heavily titanium-doped β-Ga₂O₃ (C2/m) with dopants occupying 8.33% of the gallium sites (3.2×10²¹ atoms/cm³), periodically repeated neutral dopants, site with 6 O neighbors, r2SCAN lattice constants of the pristine host, no SOC
functional: r²SCAN
remark: not checked against measurements; dopant states pin the Fermi level, so the carrier count is an estimate
mean energy of the minority-spin Ti d level in the conduction band (above the valence band edge): 5.96 eV
bottom of the minority-spin Ti d level in the conduction band (above the valence band edge): 4.91 eV
top of the minority-spin Ti d level in the conduction band (above the valence band edge): 8.22 eV
occupancy of the minority-spin Ti d resonance in the conduction band: 0.0 %
share on Ti of the minority-spin Ti d level in the conduction band: 65 %